With HSE06 on r2SCAN geometries, we obtain for a Zn atom (bonded to 4 O; 3.37 Å from the defect) at interstitial H (charge +1; as a hydroxyl; nearest metals Zn at 2.3 Å, Ga at 2.4 Å, Zn at 2.8 Å, Zn at 2.9 Å and Zn at 3.1 Å) in a-InGaZnO$_4$ at a low density of 5.53 g/cm³ (remark: such values missed their lab check; a learned potential made the glass) a ⁶⁷Zn NMR quadrupolar coupling parameter C_Q of 46.0 MHz.